Calculated properties

According to hybrid DFT (HSE06), the (100) surface of Cs3PtO4 (space group I4/mmm) (6.7 Å film) has a work function of 4.21 eV. At the DFT (r2SCAN) level, an As_S center in a sheet of Ga₂SeS (1-in-8 replacement) shows a net μ_spin per cell of 1 Bohr magnetons and a max. atomic spin moment ms of 0.270 Bohr magnetons. According to DFT (PBEsol), a neutral H interstitial in MgHf2O5 (space group Cmc21) (32-atom cell, from the pure elements) has a formation energy of 1.78 eV. According to SevenNet-l3i5 (machine-learned potential), the Ca₃PdIn₃Sn₂ (101̄0) surface (space group P6̄2m, hexagonal) (slab thickness = 13.1 Å) has a surface energy per unit area of 0.50 J m⁻². According to DFT (PBEsol), a Ge_N center in Lu₂C₃N₆ (space group R32, rhombohedral) (1-in-18 replacement) has a ΔE_sub of 4.33 eV. At the DFT (r2SCAN) level, an Au_Al center in fluorite-type PtAl₂ (1-in-16 replacement) shows an a of 5.924 Å, a ⟨dNN⟩ (dopant site, 4-fold coordination) of 2.663 Å and a lattice volume change on a per-atom basis of 1.010 %. At the DFT (PBEsol) level, the PtPd₂Au (101̄0) surface (space group R3̄m, rhombohedral) (slab thickness = 8.0 Å) shows a surface energy per unit area of 1.78 J m⁻². According to hybrid DFT (HSE06), the Sc₄PdZnGa₂ (112̄0) surface (space group R3̄m, rhombohedral) (slab thickness = 4.7 Å) (remark: doubtful: it includes the strain energy of another functional's geometry) has a surface energy per unit area of 1.35 J m⁻². At the HISS level, a Cu_Ag center (5-fold site) in Ba₂Ag₃GaAl₄ (space group P4̄m2, tetragonal) (6.67% Cu-doped) shows a DOS near EF (about ±0.4 eV) of 0.457 states/eV per atom. At the DFT (PBEsol) level, a (0001) thin film of Ge₃N₄ (≈8 Å thick, N → P substitution at the outermost N sites) shows an average nearest-neighbour interatomic distance of 1.839 Å, a thickness d from the bottommost to the topmost atom of 8.643 Å and a minimum distance d_min from a substitution site to any atom in the rest of the slab of 2.344 Å. According to DFT (PBEsol), Hf substituting for Sr in BaSr2Pd (space group Cmcm) (1 in 12) has a DOS near EF (about ±0.4 eV) of 0.881 states/eV per atom. At the MS0 level, a Re_Ge center in thortveitite-type Sc₂Ge₂O₇ (space group C2/m, monoclinic) (1-in-6 replacement) (remark: doubtful: it includes the strain energy of another functional's geometry) shows a ΔE_sub of 4.19 eV. At the DFT (r2SCAN) level, the Ca₂PtAu (110) surface (space group P4/mmm, tetragonal) (slab thickness = 5.0 Å) shows a work function of 2.68 eV. According to r2SCAN+SOC, the BaZn (101̄0) surface (space group P6₃/mmc, hexagonal) (slab thickness = 12.0 Å) has a DOS near EF (about ±0.2 eV) of 0.857 states/eV per atom. According to hybrid DFT (HSE06), a Se_O center (3-fold site) in Na₂MnTeO₆ (space group R3, rhombohedral) (1-in-24 replacement) has a theoretical largest Eg near the Fermi energy of 2.646 eV, a theoretical ε(lowest unoccupied) − ε(highest occupied) of 2.646 eV, a net μ_spin per cell of 12 Bohr magnetons and a max. atomic spin moment ms of 2.844 Bohr magnetons. According to DFT (r2SCAN), Sn substituting for Cu in Cu2ZnSiS4 (space group Pmn21) (1 in 8) has an a of 7.268 Å, a unit-cell parameter b of 6.583 Å, a c-axis lattice parameter of 6.230 Å, a ⟨dNN⟩ (dopant site, 4-fold coordination) of 2.731 Å and a lattice volume change on a per-atom basis of 3.993 %.